Calculated properties

compound & symmetry & case & theory & remark & result \\
\hline
tetragonal BaO$_{3}$Ti & P4mm & Rh substituting for Ti, at the chemical-potential limit giving the lowest formation energy, Δμ(Rh) = -0.9 eV, Δμ(Ti) = -8.58 eV (elemental references) & r2SCAN with HSE06 band edges & the perfect host is probably unstable at 0 K; a lower state may be missing; not checked against measurements & formation energy at the VBM for charge state +3 -1.56 eV \\
α-N$_{4}$Si$_{3}$ & - & Al substituting for Si, 6c site, 4 N neighbors, mean distance 1.73 Å, chemical potentials giving the lowest formation energy: Δμ(Al) = -2.23 eV, Δμ(Si) = -1.6 eV (elemental references) & r2SCAN with HSE06 band edges + a polaron self-interaction correction & not checked against measurements & formation energy at the VBM for charge state 0 2.01 eV \\
4H-SiC & P63mc & Hf on C's site, on the 2b site with 4 Si neighbours at a mean 1.88 Å, in the growth that favours it most, with chemical potentials relative to the elements of -1.65 eV for Hf and -0.52 eV for C & r2SCAN with HSE06 band edges & not converged with the cell's size; an unsure finite-size correction; not checked against measurements & formation energy at the VBM for charge state +3 6.32 eV \\
zinc-blende GaAs & F-43m & interstitial Mn, in the growth that favours it most, with chemical potentials relative to the elements of -0.37 eV for Mn & r2SCAN with HSE06 band edges & a lower state may be missing; not checked against measurements & formation energy at the VBM for charge state +2 0.63 eV; formation energy at the VBM for charge state +1 1.60 eV; defect formation energy with E$_{F}$ halfway between the VBM and CBM 1.99 eV \\
tellurantimony (Sb$_{2}$Te$_{3}$) & - & Ru at an interstitial site, growth conditions chosen to minimise the dopant's formation energy, Ru chemical potential -0.92 eV referenced to the element & r2SCAN+rVV10 with HSE06 band edges & an unsure finite-size correction; a lower state may be missing; the defect may not keep this charge in a larger cell; not checked against measurements & formation energy at the VBM for charge state +2 2.69 eV \\
monoclinic O$_{2}$Zr & - & Pt substituting for Zr, at the chemical-potential limit giving the lowest formation energy, Δμ(Pt) = 0 eV, Δμ(Zr) = -9.04 eV (elemental references) & r2SCAN with HSE06 band edges & not checked against measurements & formation energy at the VBM for charge state +2 0.02 eV; formation energy at the VBM for charge state +1 0.42 eV; formation energy at the VBM for charge state 0 1.46 eV; formation energy at the VBM for charge state -1 4.84 eV; formation energy at the VBM for charge state -2 7.33 eV; formation energy at the VBM for charge state -3 12.24 eV \\
greenockite (CdS) & - & Hf substituting for Cd, at the chemical-potential limit giving the lowest formation energy, Δμ(Hf) = -2.27 eV, Δμ(Cd) = 0 eV (elemental references) & r2SCAN+rVV10 with HSE06 band edges & not checked against measurements & formation energy at the VBM for charge state +2 -1.97 eV; defect formation energy with E$_{F}$ halfway between the VBM and CBM 0.26 eV \\
ordered Sc$_{0.125}$Al$_{0.875}$N & Cm & Mg substituting for Al, ordered alloy, Wyckoff position 2a, neighbors: 4 N, mean distance 1.91 Å, optimal growth conditions for incorporation on this site, element-referenced chemical potentials Mg: -0.85 eV, Al: -2.23 eV & r2SCAN with HSE06 band edges + a polaron self-interaction correction & the host itself is unstable; the chemical potentials are unsure; not checked against measurements & formation energy at the VBM for charge state 0 1.84 eV \\
wurtzite CdSe & - & P substituting for Se, at the chemical-potential limit giving the lowest formation energy, Δμ(P) = -0.24 eV, Δμ(Se) = -1.41 eV (elemental references) & r2SCAN+rVV10 with HSE06 band edges & not checked against measurements & formation energy at the VBM for charge state +3 1.23 eV; formation energy at the VBM for charge state +1 1.29 eV; formation energy at the VBM for charge state 0 1.23 eV; formation energy at the VBM for charge state -1 1.78 eV; defect formation energy with E$_{F}$ halfway between the VBM and CBM 0.99 eV \\
Ge & - & Au at a substitutional site, at the chemical-potential limit giving the lowest formation energy, Δμ(Au) = 0 eV, Δμ(Ge) = 0 eV (elemental references) & r2SCAN with HSE06 band edges & an unsure finite-size correction; the defect may not keep this charge in a larger cell; not checked against measurements & formation energy at the VBM for charge state -2 2.76 eV \\
GaN & - & Li substituting for Ga, at the chemical-potential limit giving the lowest formation energy, Δμ(Li) = -0.55 eV, Δμ(Ga) = -0.27 eV (elemental references) & r2SCAN with HSE06 band edges & not checked against measurements & formation energy at the VBM for charge state -2 6.39 eV; defect formation energy with E$_{F}$ halfway between the VBM and CBM 3.18 eV \\
ordered PbZr$_{0.5}$Ti$_{0.5}$O$_{3}$ & R3m & Mo substituting for Ti, at the chemical-potential limit giving the lowest formation energy, Δμ(Mo) = -1.9 eV, Δμ(Ti) = -5.26 eV (elemental references) & r2SCAN with HSE06 band edges & not checked against measurements & formation energy at the VBM for charge state +2 -3.97 eV; formation energy at the VBM for charge state +1 -1.62 eV; formation energy at the VBM for charge state 0 1.01 eV; formation energy at the VBM for charge state -1 3.81 eV; defect formation energy with E$_{F}$ halfway between the VBM and CBM -0.09 eV \\
zinc-blende AlP & - & Zn at an interstitial site, growth conditions chosen to minimise the dopant's formation energy, Zn chemical potential 0 eV referenced to the element & r2SCAN with HSE06 band edges & a lower state may be missing; not checked against measurements & formation energy at the VBM for charge state +2 -0.47 eV; formation energy at the VBM for charge state 0 2.97 eV \\
MgO & Fm-3m & interstitial Ag, in the growth that favours it most, with chemical potentials relative to the elements of 0 eV for Ag & r2SCAN with HSE06 band edges & a lower state may be missing; not checked against measurements & formation energy at the VBM for charge state +1 6.65 eV; formation energy at the VBM for charge state 0 12.29 eV; formation energy at the VBM for charge state -1 18.60 eV; defect formation energy with E$_{F}$ halfway between the VBM and CBM 9.91 eV \\
h-BN & P63/mmc & Sc on B's site, in the growth that favours it most, with chemical potentials relative to the elements of -2.06 eV for Sc and -0.35 eV for B & r2SCAN+rVV10 with HSE06 band edges + a polaron self-interaction correction & not converged with the cell's size; not checked against measurements & formation energy at the VBM for charge state +1 3.27 eV \\
cubic O$_{3}$SrTi & Pm$\bar{3}$m & Mg at an interstitial site, growth conditions chosen to minimise the dopant's formation energy, Mg chemical potential -0.56 eV referenced to the element & r2SCAN with HSE06 band edges & a lower state may be missing; not checked against measurements & formation energy at the VBM for charge state +2 -2.96 eV; defect formation energy with E$_{F}$ halfway between the VBM and CBM 0.37 eV \\
cubic In$_{2}$O$_{3}$ & - & Ca substituting for In, Wyckoff position 24d, 6-fold coordinated by O, mean distance 2.19 Å, chemical potentials at the lowest formation energy: Δμ(Ca) = -5.47 eV, Δμ(In) = -2.98 eV (referenced to the elements) & r2SCAN with HSE06 band edges & not checked against measurements & formation energy at the VBM for charge state -1 2.94 eV; defect formation energy with E$_{F}$ halfway between the VBM and CBM 1.64 eV \\
C & Fd$\bar{3}$m & Ag at a substitutional site, at the chemical-potential limit giving the lowest formation energy, Δμ(Ag) = 0 eV, Δμ(C) = 0.12 eV (elemental references) & r2SCAN with HSE06 band edges & not converged with the cell's size; an unsure finite-size correction; not checked against measurements & formation energy at the VBM for charge state +3 13.05 eV; formation energy at the VBM for charge state +2 12.46 eV; formation energy at the VBM for charge state -3 28.68 eV \\
LiNbO3-type LiO$_{3}$Ta & - & Zn substituting for Ta, at the chemical-potential limit giving the lowest formation energy, Δμ(Zn) = -2.18 eV, Δμ(Ta) = -8.51 eV (elemental references) & r2SCAN with HSE06 band edges + a polaron self-interaction correction & not checked against measurements & formation energy at the VBM for charge state -2 8.17 eV \\
InN & - & Cr at an interstitial site, Cr chemical potential of -1.55 eV relative to its elemental reference & r2SCAN with HSE06 band edges & an unsure finite-size correction; a lower state may be missing; not checked against measurements & formation energy at the VBM for charge state +4 0.58 eV; formation energy at the VBM for charge state +3 0.52 eV; defect formation energy with E$_{F}$ halfway between the VBM and CBM 1.53 eV \\
corundum (Al$_{2}$O$_{3}$) & - & Fe substituting for Al, μ$_{i}$ = μ$_{i}$(pure element) for every species & DFT-HSE06 & a hybrid suits this metal reservoir poorly; not checked against measurements & formation energy at the VBM for charge state -2 15.64 eV \\
2H-Se$_{2}$W & - & P substituting for W, at the chemical-potential limit giving the lowest formation energy, Δμ(P) = -0.17 eV, Δμ(W) = -1.83 eV (elemental references) & r2SCAN+rVV10 with HSE06 band edges & the defect may not keep this charge in a larger cell; not checked against measurements & formation energy at the VBM for charge state +1 2.78 eV \\
cubic O$_{3}$Y$_{2}$ & - & B substituting for Y, substitutional 8a site bonded to 6 O, mean bond length at the site 2.28 Å, chemical-potential limit that minimises the formation energy, μ_B − μ_B(elemental) = -5.54 eV, μ_Y − μ_Y(elemental) = -8.04 eV & r2SCAN with HSE06 band edges & not checked against measurements & formation energy at the VBM for charge state +3 0.70 eV; formation energy at the VBM for charge state +2 1.58 eV; formation energy at the VBM for charge state 0 3.06 eV; defect formation energy with E$_{F}$ halfway between the VBM and CBM 3.06 eV \\
2H-MoTe2 & P63/mmc & interstitial Si, in the growth that favours it most, with chemical potentials relative to the elements of -0.29 eV for Si & r2SCAN+rVV10 with HSE06 band edges & a lower state may be missing; not converged with the cell's size; the defect may not keep this charge in a larger cell; not checked against measurements & formation energy at the VBM for charge state +2 1.39 eV \\
wurtzite BeO & - & Ge substituting for Be, μ$_{i}$ = μ$_{i}$(pure element) for every species & DFT-HSE06 & not converged with the cell's size; not checked against measurements & formation energy at the VBM for charge state -4 40.16 eV \\
Ge4Se3S & P-1 & interstitial C, an ordered alloy, in the growth that favours it most, with chemical potentials relative to the elements of 0 eV for C & r2SCAN+rVV10 with HSE06 band edges & a lower state may be missing; the defect may not keep this charge in a larger cell; not checked against measurements & formation energy at the VBM for charge state +3 3.89 eV \\
3R-MoS$_{2}$ & R3m & Hf substituting for Mo, at the chemical-potential limit giving the lowest formation energy, Δμ(Hf) = -2.44 eV, Δμ(Mo) = 0 eV (elemental references) & r2SCAN+rVV10 with HSE06 band edges & not checked against measurements & formation energy at the VBM for charge state -1 2.02 eV; formation energy at the VBM for charge state -2 2.75 eV; defect formation energy with E$_{F}$ halfway between the VBM and CBM 1.30 eV \\
ordered Hf$_{0.5}$Zr$_{0.5}$O$_{2}$ & P$\bar{1}$ & Pb substituting for Hf, chemically ordered alloy, growth conditions giving the lowest formation energy, Δμ(Pb) = -1.39 eV, Δμ(Hf) = -9.21 eV with respect to elemental Pb and Hf & r2SCAN with HSE06 band edges & not checked against measurements & formation energy at the VBM for charge state 0 1.15 eV; formation energy at the VBM for charge state -1 4.28 eV; formation energy at the VBM for charge state -2 7.21 eV; defect formation energy with E$_{F}$ halfway between the VBM and CBM 1.15 eV \\
monoclinic Ga$_{2}$O$_{3}$ & - & S substituting for O, 4i Wyckoff site, 3 Ga neighbours, mean distance 1.91 Å, most favourable growth conditions, Δμ_S = 0 eV and Δμ_O = -2.13 eV relative to the elemental phases & r2SCAN with HSE06 band edges & not checked against measurements & formation energy at the VBM for charge state +2 -1.71 eV; formation energy at the VBM for charge state +1 0.01 eV; formation energy at the VBM for charge state 0 1.22 eV; defect formation energy with E$_{F}$ halfway between the VBM and CBM 1.22 eV \\
beta-MoSi$_{2}$ & - & As substituting for Si, at the chemical-potential limit giving the lowest formation energy, Δμ(As) = -0.02 eV, Δμ(Si) = -0.28 eV (elemental references) & r2SCAN with HSE06 band edges + a hydrogenic model with r2SCAN's band mass & an unsure finite-size correction; not checked against measurements & formation energy at the VBM for charge state 0 1.63 eV \\
2H-S$_{2}$W & P6$_{3}$/mmc & Ga substituting for W, at the chemical-potential limit giving the lowest formation energy, Δμ(Ga) = -2.04 eV, Δμ(W) = -2.74 eV (elemental references) & r2SCAN+rVV10 with HSE06 band edges & a lower state may be missing; not checked against measurements & formation energy at the VBM for charge state 0 3.92 eV; formation energy at the VBM for charge state -1 4.43 eV; defect formation energy with E$_{F}$ halfway between the VBM and CBM 3.64 eV \\
ordered Ge$_{0.25}$Si$_{0.75}$ & P$\bar{4}$m2 & O at an interstitial site, ordered phase of the alloy, optimal growth conditions for incorporation, O chemical potential -4.53 eV relative to its elemental reference & r2SCAN with HSE06 band edges & a lower state may be missing; not checked against measurements & formation energy at the VBM for charge state 0 1.70 eV; defect formation energy with E$_{F}$ halfway between the VBM and CBM 1.70 eV \\